Computed values

yttrium rhodium antimonide (YRhSb) in F-43m
functional: rMS-RPBEl
mean density of states in a window of roughly ±0.4 eV centred on EF: 0.893 states/eV per atom

TiSn4S9Se in P1, Sn_{S}[0] center (site 9 of 9), 30-atom supercell, elemental reference states
functional: rVV10
formation enthalpy: 1.3 eV

Sc-Ti-Ir compound ScTiIr in Pnma
functional: r2SCAN
volume per atom: 18 A^3/atom

ZrPt2S2Se4 in Cm, sheet, 4 layers
functional: r2SCAN+rVV10
remark: doubtful
conduction band minimum below the vacuum level: 5.0 eV

lanthanum aluminum silicide (LaAl2Si2) in P-3m1, Al_{Si}[0] center, 45-site supercell
functional: HSE06
mean density of states in a window of roughly ±0.4 eV centred on EF: 0.280 states/eV per atom

K2FeNiCl6 in C2
functional: SevenNet-0 (machine-learned potential)
volume per atom: 29 A^3/atom

Zr-Nb-Mn compound ZrNbMn4 in P-3m1
functional: MACE-MPA-0 (machine-learned potential)
elastic stiffness coefficient c44: 36.10 GPa
VRH Poisson's ratio: 0.387
longitudinal sound speed in the polycrystalline material: 5.195 km s⁻¹
transverse acoustic velocity vT in polycrystalline form: 2.234 km s⁻¹
θD from elastic constants: 312.9 K

Pt-Cu-Al compound Pt3Cu2Al3 in P4mm, Co_{Cu} center (next to 8 Al and 4 Pt), sublattice concentration 1/8
functional: r2SCAN+rVV10
mean density of states in a window of roughly ±0.4 eV centred on EF: 0.361 states/eV per atom

tantalum chromium gallium carbide (TaCrGaC) in P-6m2, H_{i}[0] center, 32-site supercell
functional: PBEsol
mean density of states in a window of roughly ±0.4 eV centred on EF: 0.662 states/eV per atom
total magnetization of the cell: 0.000 μ_B
highest spin magnetic moment among all atomic sites: 0.000 μ_B

Ga3Al3P4As2 in P3m1, As_{Al}[0] center (site 1 of 3), 48-atom supercell, elemental reference states
functional: HSE06
remark: doubtful: it includes the strain energy of another functional's geometry
formation enthalpy: 2.9 eV

Ta3MoS7Se in R3m, V_{S}[0] center (site 4 of 7), 36-site supercell
functional: OFR2
mean density of states in a window of roughly ±0.4 eV centred on EF: 0.471 states/eV per atom

calcium aluminum bismuth oxide (Ca2AlBiO6) in P2_1/c, (010)-oriented surface, film 5.6 angstroms in thickness
functional: r2SCAN+D3(BJ)-ATM
ionization energy: 5.4 eV

Nb4AuSiC2 in P-6m2, P_{C} center, sublattice concentration 1/8
functional: vdW-DF2
remark: doubtful: it includes the strain energy of another functional's geometry
energy of substitution: 1.0 eV

Au-Sn-Bi compound AuSn2Bi in R3m
functional: r2SCAN
E_f: 0.0 eV/atom

thorium nickel silicide (ThNiSi) in I4_1md, (110)-oriented surface, film 7.1 angstroms in thickness
functional: HSE06
remark: doubtful: it includes the strain energy of another functional's geometry
γ_surf: 1.6 J m⁻²

Sc3SiN in P4/mbm
functional: HSE06
mean density of states in a window of roughly ±0.2 eV centred on EF: 0.711 states/eV per atom